Q: What does r²SCAN+SOC give for electrons in the conduction band of KLi6TaO6 (R-3m, No. 166)?
A: The Seebeck coefficient at 300 K (doping 1e+18 per cm³) is -726 μV/K, the Seebeck coefficient at 300 K (doping 1e+19 per cm³) is -528 μV/K, the Seebeck coefficient at 300 K (doping 1e+20 per cm³) is -331 μV/K and the Seebeck coefficient at 300 K (doping 1e+21 per cm³) is -144 μV/K.

Task: estimate the r²SCAN+SOC result for electrons in the conduction band of dolomite-type SrSn(BO3)2.
Answer: Seebeck coefficient at 300 K (doping 1e+18 per cm³) -442 μV/K, Seebeck coefficient at 300 K (doping 1e+19 per cm³) -249 μV/K, Seebeck coefficient at 300 K (doping 1e+20 per cm³) -91 μV/K and Seebeck coefficient at 300 K (doping 1e+21 per cm³) -28 μV/K

Q: What does HSE06+SOC give for positive charge carriers (holes) in ZnSO4·H2O (C2/c, No. 15)?
A: The Seebeck coefficient at 300 K (doping 1e+18 per cm³) is 640 μV/K, the Seebeck coefficient at 300 K (doping 1e+19 per cm³) is 442 μV/K, the Seebeck coefficient at 300 K (doping 1e+20 per cm³) is 251 μV/K and the Seebeck coefficient at 300 K (doping 1e+21 per cm³) is 100 μV/K.

Task: estimate the HSE06+SOC result for holes in Ba3WO6 (Fm-3m).
Answer: Seebeck coefficient at 300 K (doping 1e+18 per cm³) 827 μV/K, Seebeck coefficient at 300 K (doping 1e+19 per cm³) 628 μV/K, Seebeck coefficient at 300 K (doping 1e+20 per cm³) 430 μV/K and Seebeck coefficient at 300 K (doping 1e+21 per cm³) 234 μV/K

Task: estimate the r²SCAN+SOC result for electrons in the conduction band of La3NbO7 (Cmcm, No. 63).
Answer: Seebeck coefficient at 300 K (doping 1e+18 per cm³) -672 μV/K, Seebeck coefficient at 300 K (doping 1e+19 per cm³) -474 μV/K, Seebeck coefficient at 300 K (doping 1e+20 per cm³) -276 μV/K and Seebeck coefficient at 300 K (doping 1e+21 per cm³) -84 μV/K

Task: estimate the r²SCAN+SOC result for electrons in the conduction band of LaNb3O9 (P21/m, No. 11).
Answer: Seebeck coefficient at 300 K (doping 1e+18 per cm³) -597 μV/K, Seebeck coefficient at 300 K (doping 1e+19 per cm³) -401 μV/K, Seebeck coefficient at 300 K (doping 1e+20 per cm³) -219 μV/K and Seebeck coefficient at 300 K (doping 1e+21 per cm³) -78 μV/K

Q: What does r²SCAN+SOC give for electrons in SrPS4 (P-1)?
A: The Seebeck coefficient at 300 K (doping 1e+18 per cm³) is -691 μV/K, the Seebeck coefficient at 300 K (doping 1e+19 per cm³) is -493 μV/K, the Seebeck coefficient at 300 K (doping 1e+20 per cm³) is -296 μV/K and the Seebeck coefficient at 300 K (doping 1e+21 per cm³) is -105 μV/K.

Task: estimate the HSE06+SOC result for electrons in the conduction band of Mg2OsH6 (Fm-3m, No. 225).
Answer: Seebeck coefficient at 300 K (doping 1e+18 per cm³) -618 μV/K, Seebeck coefficient at 300 K (doping 1e+19 per cm³) -420 μV/K, Seebeck coefficient at 300 K (doping 1e+20 per cm³) -227 μV/K and Seebeck coefficient at 300 K (doping 1e+21 per cm³) -69 μV/K

Q: What does r²SCAN+SOC give for positive charge carriers (holes) in SiO2 (C2221, No. 20)?
A: The Seebeck coefficient at 300 K (doping 1e+18 per cm³) is 699 μV/K, the Seebeck coefficient at 300 K (doping 1e+19 per cm³) is 501 μV/K, the Seebeck coefficient at 300 K (doping 1e+20 per cm³) is 303 μV/K and the Seebeck coefficient at 300 K (doping 1e+21 per cm³) is 113 μV/K.

Q: What does r²SCAN+SOC give for electrons in the conduction band of ZrGe2O6 (C2/c, No. 15)?
A: The Seebeck coefficient at 300 K (doping 1e+18 per cm³) is -511 μV/K, the Seebeck coefficient at 300 K (doping 1e+19 per cm³) is -317 μV/K, the Seebeck coefficient at 300 K (doping 1e+20 per cm³) is -152 μV/K and the Seebeck coefficient at 300 K (doping 1e+21 per cm³) is -43 μV/K.

Task: estimate the r²SCAN+SOC result for positive charge carriers (holes) in ZrSe3 (Cmcm, No. 63) (remark: The undoped crystal's own electrons and holes change the coefficient by 10 μV/K or more up to 10¹⁹ per cm³ at 600 K and up to 10²⁰ at 900 K, and the second set's often at heavier doping and lower temperature too. Those values, of which some even have their sign reversed, hang on the gap, and on giving electrons and holes the same relaxation time. r2SCAN usually makes a gap too narrow. HSE06 gives these bands a gap of 0.91 eV).
Answer: Seebeck coefficient at 300 K (doping 1e+18 per cm³) 542 μV/K, Seebeck coefficient at 300 K (doping 1e+19 per cm³) 345 μV/K, Seebeck coefficient at 300 K (doping 1e+20 per cm³) 155 μV/K and Seebeck coefficient at 300 K (doping 1e+21 per cm³) 50 μV/K

Task: estimate the HSE06+SOC result for electrons in the conduction band of CsTa(PO4)2 (C2/m, No. 12).
Answer: Seebeck coefficient at 300 K (doping 1e+18 per cm³) -577 μV/K, Seebeck coefficient at 300 K (doping 1e+19 per cm³) -380 μV/K, Seebeck coefficient at 300 K (doping 1e+20 per cm³) -188 μV/K and Seebeck coefficient at 300 K (doping 1e+21 per cm³) -68 μV/K

Task: estimate the r²SCAN+SOC result for holes in NaBa3TaO6 (R-3c) (remark: The holes are so heavy that they may hop rather than move in bands, which the calculation assumes).
Answer: Seebeck coefficient at 300 K (doping 1e+18 per cm³) 762 μV/K, Seebeck coefficient at 300 K (doping 1e+19 per cm³) 564 μV/K, Seebeck coefficient at 300 K (doping 1e+20 per cm³) 365 μV/K and Seebeck coefficient at 300 K (doping 1e+21 per cm³) 168 μV/K

Q: What does HSE06+SOC give for electrons in Ba2AlSbO6 (Fm-3m)?
A: The Seebeck coefficient at 300 K (doping 1e+18 per cm³) is -328 μV/K, the Seebeck coefficient at 300 K (doping 1e+19 per cm³) is -148 μV/K and the Seebeck coefficient at 300 K (doping 1e+20 per cm³) is -40 μV/K.

Task: estimate the HSE06+SOC result for electrons in the conduction band of Li2B6O9F2 (Cc, No. 9).
Answer: Seebeck coefficient at 300 K (doping 1e+18 per cm³) -440 μV/K, Seebeck coefficient at 300 K (doping 1e+19 per cm³) -246 μV/K, Seebeck coefficient at 300 K (doping 1e+20 per cm³) -87 μV/K and Seebeck coefficient at 300 K (doping 1e+21 per cm³) -6 μV/K

Q: What does r²SCAN+SOC give for holes in Sr3ZnTa2O9 (P-3m1)?
A: The Seebeck coefficient at 300 K (doping 1e+18 per cm³) is 692 μV/K, the Seebeck coefficient at 300 K (doping 1e+19 per cm³) is 496 μV/K, the Seebeck coefficient at 300 K (doping 1e+20 per cm³) is 311 μV/K and the Seebeck coefficient at 300 K (doping 1e+21 per cm³) is 145 μV/K.

Task: estimate the r²SCAN+SOC result for electrons in Ba2Cu2O5 (Pna21) (remark: The undoped crystal's own electrons and holes change the coefficient by 10 μV/K or more up to 10¹⁸ per cm³ at 900 K, and the second set's often at heavier doping and lower temperature too. Those values hang on the gap, and on giving electrons and holes the same relaxation time. r2SCAN usually makes a gap too narrow. HSE06 gives these bands a gap of 2.54 eV; The electrons are so heavy that they may hop rather than move in bands, which the calculation assumes).
Answer: Seebeck coefficient at 300 K (doping 1e+18 per cm³) -747 μV/K, Seebeck coefficient at 300 K (doping 1e+19 per cm³) -548 μV/K, Seebeck coefficient at 300 K (doping 1e+20 per cm³) -350 μV/K and Seebeck coefficient at 300 K (doping 1e+21 per cm³) -149 μV/K

Q: What does HSE06+SOC give for positive charge carriers (holes) in BiPdSbO6 (P-31c, No. 163)?
A: The Seebeck coefficient at 300 K (doping 1e+18 per cm³) is 385 μV/K, the Seebeck coefficient at 300 K (doping 1e+19 per cm³) is 201 μV/K, the Seebeck coefficient at 300 K (doping 1e+20 per cm³) is 106 μV/K and the Seebeck coefficient at 300 K (doping 1e+21 per cm³) is 81 μV/K.

Q: What does r²SCAN+SOC give for electrons in C3H5LiO2 (P21/c)?
A: The Seebeck coefficient at 300 K (doping 1e+18 per cm³) is -653 μV/K, the Seebeck coefficient at 300 K (doping 1e+19 per cm³) is -455 μV/K, the Seebeck coefficient at 300 K (doping 1e+20 per cm³) is -256 μV/K and the Seebeck coefficient at 300 K (doping 1e+21 per cm³) is -67 μV/K.

Task: estimate the r²SCAN+SOC result for positive charge carriers (holes) in Ba2Sr2P2O (I4/mmm, No. 139) (remark: The undoped crystal's own electrons and holes change the coefficient by 10 μV/K or more up to 10¹⁸ per cm³ at 900 K, and the second set's often at heavier doping and lower temperature too. Those values hang on the gap, and on giving electrons and holes the same relaxation time. r2SCAN usually makes a gap too narrow. HSE06 gives these bands a gap of 1.19 eV).
Answer: Seebeck coefficient at 300 K (doping 1e+18 per cm³) 424 μV/K, Seebeck coefficient at 300 K (doping 1e+19 per cm³) 239 μV/K, Seebeck coefficient at 300 K (doping 1e+20 per cm³) 111 μV/K and Seebeck coefficient at 300 K (doping 1e+21 per cm³) 52 μV/K

Task: estimate the r²SCAN+SOC result for positive charge carriers (holes) in Ag4Bi2O5 (Pnna, No. 52).
Answer: Seebeck coefficient at 300 K (doping 1e+18 per cm³) 698 μV/K, Seebeck coefficient at 300 K (doping 1e+19 per cm³) 500 μV/K, Seebeck coefficient at 300 K (doping 1e+20 per cm³) 303 μV/K and Seebeck coefficient at 300 K (doping 1e+21 per cm³) 116 μV/K

Task: estimate the HSE06+SOC result for electrons in the conduction band of Y4C7 (P21/c, No. 14).
Answer: Seebeck coefficient at 300 K (doping 1e+18 per cm³) -379 μV/K, Seebeck coefficient at 300 K (doping 1e+19 per cm³) -192 μV/K and Seebeck coefficient at 300 K (doping 1e+20 per cm³) -59 μV/K

Q: What does HSE06+SOC give for electrons in the conduction band of Ag3InGa2Se6 (I-4, No. 82)?
A: The Seebeck coefficient at 300 K (doping 1e+18 per cm³) is -221 μV/K, the Seebeck coefficient at 300 K (doping 1e+19 per cm³) is -75 μV/K and the Seebeck coefficient at 300 K (doping 1e+20 per cm³) is -21 μV/K.

Task: estimate the r²SCAN+SOC result for electrons in the conduction band of CsLi2Cl3 (Pbcn, No. 60).
Answer: Seebeck coefficient at 300 K (doping 1e+18 per cm³) -383 μV/K, Seebeck coefficient at 300 K (doping 1e+19 per cm³) -194 μV/K and Seebeck coefficient at 300 K (doping 1e+20 per cm³) -59 μV/K

Q: What does r²SCAN+SOC give for positive charge carriers (holes) in BaAgTeF (P4/nmm, No. 129)?
A: The Seebeck coefficient at 300 K (doping 1e+18 per cm³) is 488 μV/K, the Seebeck coefficient at 300 K (doping 1e+19 per cm³) is 292 μV/K, the Seebeck coefficient at 300 K (doping 1e+20 per cm³) is 107 μV/K and the Seebeck coefficient at 300 K (doping 1e+21 per cm³) is 32 μV/K.

Task: estimate the r²SCAN+SOC result for electrons in VN (I41md) (remark: The undoped crystal's own electrons and holes change the coefficient by 10 μV/K or more up to 10¹⁹ per cm³ at 300 K, up to 10²⁰ at 600 K and up to 10²¹ at 900 K, and the second set's often at heavier doping and lower temperature too. Those values, of which some even have their sign reversed, hang on the gap, and on giving electrons and holes the same relaxation time. r2SCAN usually makes a gap too narrow. HSE06 gives these bands a gap of 0.34 eV).
Answer: Seebeck coefficient at 300 K (doping 1e+18 per cm³) 75 μV/K, Seebeck coefficient at 300 K (doping 1e+19 per cm³) -122 μV/K, Seebeck coefficient at 300 K (doping 1e+20 per cm³) -242 μV/K and Seebeck coefficient at 300 K (doping 1e+21 per cm³) -100 μV/K

Task: estimate the HSE06+SOC result for positive charge carriers (holes) in Ca2Mg2CuP3 (P63/mmc, No. 194).
Answer: Seebeck coefficient at 300 K (doping 1e+18 per cm³) 492 μV/K, Seebeck coefficient at 300 K (doping 1e+19 per cm³) 297 μV/K, Seebeck coefficient at 300 K (doping 1e+20 per cm³) 119 μV/K and Seebeck coefficient at 300 K (doping 1e+21 per cm³) 14 μV/K

Q: What does r²SCAN+SOC give for electrons in the conduction band of trirutile MgTa2O6?
A: The Seebeck coefficient at 300 K (doping 1e+18 per cm³) is -674 μV/K, the Seebeck coefficient at 300 K (doping 1e+19 per cm³) is -476 μV/K, the Seebeck coefficient at 300 K (doping 1e+20 per cm³) is -278 μV/K and the Seebeck coefficient at 300 K (doping 1e+21 per cm³) is -90 μV/K.

Task: estimate the HSE06+SOC result for positive charge carriers (holes) in PdSe6Br2 (P-1, No. 2).
Answer: Seebeck coefficient at 300 K (doping 1e+18 per cm³) 549 μV/K, Seebeck coefficient at 300 K (doping 1e+19 per cm³) 352 μV/K, Seebeck coefficient at 300 K (doping 1e+20 per cm³) 169 μV/K and Seebeck coefficient at 300 K (doping 1e+21 per cm³) 56 μV/K

Q: What does HSE06+SOC give for electrons in the conduction band of Pd5ZnSe (P4/mmm, No. 123)?
A: The Seebeck coefficient at 300 K (doping 1e+18 per cm³) is 12 μV/K, the Seebeck coefficient at 300 K (doping 1e+19 per cm³) is 12 μV/K, the Seebeck coefficient at 300 K (doping 1e+20 per cm³) is 12 μV/K and the Seebeck coefficient at 300 K (doping 1e+21 per cm³) is 12 μV/K.

Q: What does HSE06+SOC give for electrons in the conduction band of Na5Hf2F13 (C2/m, No. 12)?
A: The Seebeck coefficient at 300 K (doping 1e+18 per cm³) is -432 μV/K, the Seebeck coefficient at 300 K (doping 1e+19 per cm³) is -238 μV/K, the Seebeck coefficient at 300 K (doping 1e+20 per cm³) is -89 μV/K and the Seebeck coefficient at 300 K (doping 1e+21 per cm³) is -36 μV/K.

Q: What does HSE06 give for electrons in SmB3O6 (C2/c)?
A: The Seebeck coefficient at 300 K (doping 1e+18 per cm³) is -712 μV/K, the Seebeck coefficient at 300 K (doping 1e+19 per cm³) is -513 μV/K, the Seebeck coefficient at 300 K (doping 1e+20 per cm³) is -315 μV/K and the Seebeck coefficient at 300 K (doping 1e+21 per cm³) is -122 μV/K.